Computed values

formula	symmetry	system	method	result	measured
Ga4SbAs3	P-43m	neutral Ga vacancy, 32-atom cell	GGA-PBE	mean outward shift of the defect site's first shell of neighbours -0.301 Å; largest shift of a host atom 0.640 Å	-
ordered Sn0.5Si0.5HfO4	Pmmm, orthorhombic	-	SevenNet-l3i5 (machine-learned potential)	formation energy -2.7 eV per atom	-
Co2GeSi	P21	(100) surface, 8.9 Å film	GGA-PBEsol	work function 4.6 eV	-
Ni3In2S2	R-3m	Al substituting for In (6-fold site), 1 in 8	GGA-PBE	density of states within about 0.4 eV of the Fermi level 0.481 states/eV per atom	-
rutile RuO2	-	(001) facet, film 4.6 angstroms in thickness	GGA-PBE	work function 4.5 eV	RuO2 (P42/mnm): work function = 4.9 eV
Nb2TaV3C6	P-6, hexagonal	-	PET-OMAD-S (machine-learned potential)	elastic constant C44 104.3 GPa; highest zone-centre vibration of the computed cell 747.8 cm⁻¹; energy of mixing from VTaC2 and VNbC2 in the P-6 structure 1.394 meV/atom	-
WSi2	Immm, orthorhombic	aluminum substituting for silicon, 1-in-18 doping, with -0.5% equibiaxial strain parallel to (100)	GGA-PBEsol	lattice constant a 3.186 Å; lattice constant b 3.223 Å; lattice constant c 7.775 Å; mean distance from the doped site to its 10 nearest neighbours 2.623 Å; change in volume per atom 0.280 %	-
AuCeSb2	P4/nmm, tetragonal	(100) facet, film 4.4 angstroms in thickness	GGA-PBEsol	surface energy 0.9 J/m²	-
NiPdGeSi	P2_1, monoclinic	(001) facet, film 5.6 angstroms in thickness	GGA-PBEsol	work function 4.7 eV	-
WTe2	-	antimony substituting for tellurium in a sheet, biaxial strain ε∥ = +1%, Sb doping level 12.5%	DFT-LDA	computed widest gap near the Fermi level 0.794 eV; computed gap between filled and empty levels 0.000 eV	-
Hf2CN	P-3m1, trigonal	(10-10) facet, film 11.0 angstroms in thickness	r²SCAN+SOC	work function 3.4 eV	-
MoW2N3	Amm2, orthorhombic	-	GGA-PBEsol	density of states within about 0.4 eV of the Fermi level 0.523 states/eV per atom	-